Bi4As4O11S (space group #1), (0 1 0) slab
functional: r²SCAN+D4
γ_surf: 0.32 J m⁻²

LiPo4Te3 (space group #55), spin-unpolarized
functional: r²SCAN+rVV10
V/N: 33.4 Å³/atom

GeSbTe (space group #164)
functional: r²SCAN+rVV10
modulus of rigidity (G): 16 GPa
tensile modulus: 39 GPa

CuMg2AlS4 (space group Pmn21)
functional: r2SCAN meta-GGA
low-frequency dielectric constant: 7.0